Simulation summary

compound & space group & system & method & result \\
\hline
Rb3GeO3(NH2) & P-1 & - & HSE06 & calculated bandgap 4.72 eV \\
TaRe2B(010) & No. 63 & - & RPBE & adsorption energy of intact N2 (RPBE) -1.00 eV \\
BaCdPF & P4/nmm & (102) surface & r2SCAN+rVV10 & electron affinity E_ea calculated with a semilocal XC functional 2.30 eV; ionization potential (semilocal DFT) 3.72 eV \\
Ca3MgO4 & Cmmm & interstitial Se & the study of a defect (r2SCAN, against HSE06's band edges) & interstitial E_f at E_F = E_g/2 (elemental chemical potential) 3.64 eV \\